When F-43m GaP(110) on I-42d CuGaSe2(110) is calculated with r²SCAN+rVV10, the valence offset (film less substrate) is -0.50 eV.

When the Bi$_2$GeO$_5$(100) (Cmc2$_1$)/CaMnO$_3$(010) (Pnma) interface is calculated with r²SCAN+rVV10 with HSE06 band edges, the valence offset (film less substrate) is 0.38 eV.

We ran r²SCAN+rVV10 with HSE06 band edges on Fm-3m Li2Te(110) on Ia-3 Gd2O3(110) (remark: 4f levels left out) and found that its valence offset (film less substrate) is 2.42 eV and its conduction offset (film less substrate) is -0.05 eV.

We ran r²SCAN+rVV10 with HSE06 band edges on the NdOBr(001) (P4/nmm)/Ba$_3$V$_2$O$_8$(0001) (R$\bar{3}$m) interface (remark: 4f levels left out) and found that its valence offset (film less substrate) is -2.13 eV and its conduction offset (film less substrate) is -1.98 eV.

We ran r²SCAN+rVV10 with HSE06 band edges on the ZnGa$_2$O$_4$(111) (Fd$\bar{3}$m)/Cu$_2$MgSiS$_4$(110) (Pmn2$_1$) interface and found that its valence offset (film less substrate) is -1.81 eV and its conduction offset (film less substrate) is -0.49 eV.

When the Sr$_2$TiO$_4$(001) (I4/mmm)/PtP$_2$(100) (Pa$\bar{3}$) interface is calculated with r²SCAN+rVV10 with HSE06 band edges, the valence offset (film less substrate) is -2.98 eV and the conduction offset (film less substrate) is -1.20 eV.

We ran r²SCAN+rVV10 with HSE06 band edges on the Ga$_2$Te$_5$(101) (I4/m)/MgGeAs$_2$(110) (I$\bar{4}$2d) interface and found that its valence offset (film less substrate) is -0.32 eV and its conduction offset (film less substrate) is -0.34 eV.

When the InP(110) (F$\bar{4}$3m)/K$_2$Te(110) (Fm$\bar{3}$m) interface is calculated with r²SCAN+rVV10 with HSE06 band edges, the valence offset (film less substrate) is 0.82 eV and the conduction offset (film less substrate) is -0.58 eV.

When the AlAs(110) (F$\bar{4}$3m)/AlInP$_2$(112) (P$\bar{4}$m2) [zincblende (110)] interface, coincidence cell 4 is calculated with r²SCAN+rVV10 (remark: this method missed its lab check), the valence offset (film less substrate) is 0.05 eV and the conduction offset (film less substrate) is -0.08 eV.

When the MoS$_2$(0001) (P6$_3$/mmc)/NaScO$_2$(0001) (R$\bar{3}$m) interface is calculated with r²SCAN+rVV10 with HSE06 band edges, the valence offset (film less substrate) is -0.38 eV and the conduction offset (film less substrate) is -4.72 eV.

When the ZnO(10$\bar{1}$0) (P6$_3$mc)/ZrO$_2$(111) (Fm$\bar{3}$m) interface is calculated with r²SCAN+rVV10 with HSE06 band edges, the valence offset (film less substrate) is 0.43 eV and the conduction offset (film less substrate) is -2.04 eV.

We ran r²SCAN+rVV10 with HSE06 band edges on the MgAl$_2$C$_2$(0001) (P$\bar{3}$m1)/SrY$_2$O$_4$(100) (Pnma) interface and found that its valence offset (film less substrate) is 2.21 eV and its conduction offset (film less substrate) is -0.56 eV.